- MnNiP2S6, ultrathin sheet, -2% uniaxial strain along the shortest lattice vector: GGA-PBE net magnetic moment 0.70 μB/atom
- LaYRu6Sn4 in P6/mmm: r²SCAN (remark: doubtful) net magnetic moment 0.27 μB/atom